PBEsol on rescaled r2SCAN geometries predicts that fluorine trapped by the hafnium vacancy in hafnium monocarbide (HfC) (Fm-3m) (F next to 5 Hf and 1 C, host C displaced off the lattice sites) (remark: not checked against measurements; the lone vacancy reconstructs, with host C displaced off the lattice sites) has a binding energy of interstitial F to the vacancy (positive if they attract, without zero-point energy) of 5.23 eV and a binding energy of interstitial F to the vacancy (positive if they attract, with zero-point energy from r2SCAN) of 5.24 eV.

r2SCAN+rVV10 on rescaled r2SCAN geometries gives one F atom captured by the V monovacancy in vanadium mononitride (VN) (P-6m2) (F next to 2 V and 4 N) (remark: not checked against measurements) a binding energy of interstitial F to the vacancy (positive if they attract, without zero-point energy) of 2.41 eV and a binding energy of interstitial F to the vacancy (positive if they attract, with zero-point energy from r2SCAN) of 2.43 eV.